r2SCAN+rVV10 gives Mg2BaSb2 (P-3m1, no. 164) a minimum principal component of κph(300 K) from the BTE at the r²SCAN level of 7.01 W/mK, a wave-like tunneling fraction of the lattice thermal conductivity at room temperature from the Boltzmann transport equation with r2SCAN of 1 %, an average phonon linewidth-to-frequency ratio at room temperature from the Boltzmann transport equation with r2SCAN of 0.8 %, an anisotropy factor κ_lat(max)/κ_lat(min) at room temperature from the BTE with the r2SCAN meta-GGA of 1.10, a phonon mean-free-path at a normalised accumulated thermal conductivity of 0.5 at room temperature (Peierls–Boltzmann equation, r²SCAN) of 48.8 nm and a Tr(κL)/3 of the isotopically pure material at room temperature (BTE, r2SCAN functional) of 7.61 W/mK. r2SCAN+D4 predicts that Hf2PtSe4S2 (P-3m1, no. 164) has a minimum principal component of κph(300 K) from the BTE at the r²SCAN level of 0.69 W/mK, a wave-like tunneling fraction of the lattice thermal conductivity at room temperature from the Boltzmann transport equation with r2SCAN of 0.0 %, a mode-averaged phonon linewidth normalized by frequency at room temperature in r2SCAN with van der Waals corrections of 2.2 %, a lattice thermal conductivity anisotropy κ_max/κ_min at room temperature (dispersion-corrected r2SCAN) of 35.1, a phonon mean-free-path at a normalised accumulated thermal conductivity of 0.5 at room temperature (Peierls–Boltzmann equation, r²SCAN) of 88.4 nm and a Tr(κL)/3 of the isotopically pure material at room temperature (BTE, r2SCAN functional) of 16.92 W/mK. r2SCAN+rVV10 gives beta-ZrI2 a minimum principal component of κph(300 K) from the BTE at the r²SCAN level of 0.72 W/mK, a wave-like tunneling fraction of the lattice thermal conductivity at room temperature from the Boltzmann transport equation with r2SCAN of 1 %, a mode-averaged phonon linewidth normalized by frequency at room temperature in r2SCAN with van der Waals corrections of 1.1 %, a lattice thermal conductivity anisotropy κ_max/κ_min at room temperature (dispersion-corrected r2SCAN) of 10.6, a phonon mean-free-path at a normalised accumulated thermal conductivity of 0.5 at room temperature (Peierls–Boltzmann equation, r²SCAN) of 44.6 nm and a Tr(κL)/3 of the isotopically pure material at room temperature (BTE, r2SCAN functional) of 4.56 W/mK. r2SCAN+rVV10 gives Pd3P2S8 (P-3m1, no. 164) a minimum principal component of κph(300 K) from the BTE at the r²SCAN level of 2.37 W/mK, a wave-like tunneling fraction of the lattice thermal conductivity at room temperature from the Boltzmann transport equation with r2SCAN of 3 %, a mode-averaged phonon linewidth normalized by frequency at room temperature in r2SCAN with van der Waals corrections of 0.8 %, a lattice thermal conductivity anisotropy κ_max/κ_min at room temperature (dispersion-corrected r2SCAN) of 1.3, a phonon mean-free-path at a normalised accumulated thermal conductivity of 0.5 at room temperature (Peierls–Boltzmann equation, r²SCAN) of 36.7 nm and a Tr(κL)/3 of the isotopically pure material at room temperature (BTE, r2SCAN functional) of 2.85 W/mK. r2SCAN+rVV10 predicts that antifluorite K2Te has a minimum principal component of κph(300 K) from the BTE at the r²SCAN level of 2.88 W/mK, a wave-like tunneling fraction of the lattice thermal conductivity at room temperature from the Boltzmann transport equation with r2SCAN of 2 %, an average phonon linewidth-to-frequency ratio at room temperature from the Boltzmann transport equation with r2SCAN of 2.1 %, an anisotropy factor κ_lat(max)/κ_lat(min) at room temperature from the BTE with the r2SCAN meta-GGA of 1.00, a phonon mean-free-path at a normalised accumulated thermal conductivity of 0.5 at room temperature (Peierls–Boltzmann equation, r²SCAN) of 25.6 nm and a Tr(κL)/3 of the isotopically pure material at room temperature (BTE, r2SCAN functional) of 2.91 W/mK. r2SCAN+rVV10 gives β-V2O5 a minimum principal component of κph(300 K) from the BTE at the r²SCAN level of 2.19 W/mK, a wave-like tunneling fraction of the lattice thermal conductivity at room temperature from the Boltzmann transport equation with r2SCAN of 7 %, a mode-averaged phonon linewidth normalized by frequency at room temperature in r2SCAN with van der Waals corrections of 2.3 %, a lattice thermal conductivity anisotropy κ_max/κ_min at room temperature (dispersion-corrected r2SCAN) of 5.3, a phonon mean-free-path at a normalised accumulated thermal conductivity of 0.5 at room temperature (Peierls–Boltzmann equation, r²SCAN) of 18.6 nm and a Tr(κL)/3 of the isotopically pure material at room temperature (BTE, r2SCAN functional) of 6.87 W/mK. r2SCAN+D4 predicts that HfSe3 (P21/m, no. 11) has a minimum principal component of κph(300 K) from the BTE at the r²SCAN level of 0.70 W/mK, a wave-like tunneling fraction of the lattice thermal conductivity at room temperature from the Boltzmann transport equation with r2SCAN of 2 %, a mode-averaged phonon linewidth normalized by frequency at room temperature in r2SCAN with van der Waals corrections of 2.3 %, a lattice thermal conductivity anisotropy κ_max/κ_min at room temperature (dispersion-corrected r2SCAN) of 11.4, a phonon mean-free-path at a normalised accumulated thermal conductivity of 0.5 at room temperature (Peierls–Boltzmann equation, r²SCAN) of 40.3 nm and a Tr(κL)/3 of the isotopically pure material at room temperature (BTE, r2SCAN functional) of 4.40 W/mK. r2SCAN+rVV10 gives RbPt2Se3 (R-3m) a minimum principal component of κph(300 K) from the BTE at the r²SCAN level of 0.71 W/mK, an off-diagonal share of the phonon thermal conductivity at room temperature (r2SCAN including dispersion interactions) of 4 %, a mode-averaged phonon linewidth normalized by frequency at room temperature in r2SCAN with van der Waals corrections of 0.9 %, an anisotropy factor κ_lat(max)/κ_lat(min) at room temperature from the BTE with the r2SCAN meta-GGA of 5.27, a phonon mean-free-path at a normalised accumulated thermal conductivity of 0.5 at room temperature (Peierls–Boltzmann equation, r²SCAN) of 37.1 nm and a Tr(κL)/3 of the isotopically pure material at room temperature (BTE, r2SCAN functional) of 2.80 W/mK.